Calculated properties

[r²SCAN+rVV10//rev-vdW-DF2] dissociation of adsorbed CHCO into adsorbed CHC and O on Ru(10-15) (remark: the same calculation in rev-vdW-DF2 missed its lab check): energy barrier for the surface reaction from the adsorbed initial state = 0.70 eV
[r²SCAN+rVV10//rev-vdW-DF2] dissociation of adsorbed CH3NC(CH3)N into adsorbed CH3C(N)NCH2 and H on Cu(111) (remark: the same calculation in rev-vdW-DF2 missed its lab check): energy barrier for the surface reaction from the adsorbed initial state = 1.20 eV
[rev-vdW-DF2] SiI2N(C(CH3)(NCH3))(CH3)* → SiIN(C(CH3)(NCH3))(CH3)* + I* on the Si-terminated CoSi2(111) surface (remark: this method missed its lab check): energy barrier for the surface reaction from the adsorbed initial state = 0.21 eV
[optB88-vdW//rev-vdW-DF2] surface reaction CH3Cl_ads → CH3_ads + Cl_ads on Al3Sc(111), Al/Sc termination (remark: the same calculation in rev-vdW-DF2 missed its lab check): energy barrier for the surface reaction from the adsorbed initial state = 0.52 eV, transition-state energy referenced to the vapour-phase reactant = -0.12 eV
[RPBE//rev-vdW-DF2] reaction iPr-dad* → CH3CH(CH3)NCHCHNC(CH3)CH3* + H* on Ni/Si-terminated NiSi(111), iPr-dad: 1,4-diisopropyl-1,4-diazabutadiene (remark: the surface itself rearranges): energy barrier for the surface reaction from the adsorbed initial state = 1.33 eV
[r²SCAN+rVV10//rev-vdW-DF2] reaction Al(acac)(CH3)* → Al(CH3)* + acac* on Rh(111), acac: acetylacetonate (remark: the same calculation in rev-vdW-DF2 missed its lab check; the slab's lower magnetic state isn't used): energy barrier for the surface reaction from the adsorbed initial state = 1.36 eV
[rev-vdW-DF2] reaction CH* → C* + H* on Si-terminated IrSi(011) (axes b < a < c) (remark: this method missed its lab check; the surface itself rearranges): energy barrier for the surface reaction from the adsorbed initial state = 1.43 eV
[optB88-vdW//rev-vdW-DF2] reaction cyclo[CH2CH2CHCHCH]* → CpH* + H* on N-terminated ε-TaN(10-11) (remark: the same calculation in rev-vdW-DF2 missed its lab check; the barrier may be too low, as DFT didn't follow the whole path): energy barrier for the surface reaction from the adsorbed initial state = 0.81 eV